According to DFT (r2SCAN), Cu₄Hf₂Te₅S [Cm] has a mean electron effective mass of 1.30 m_e.
At the DFT (r2SCAN) level, foordite Nb₂SnO₆ shows a mean electron effective mass of 1.59 m_e.
According to DFT (r2SCAN), ZrSiC2 [P63mc] has a mean electron effective mass of 0.25 m_e.
At the DFT (r2SCAN) level, BaSrP₂F₁₀ [Imm2] (on the lattice of BaSrB2F10) shows a mean electron effective mass of 1.50 m_e.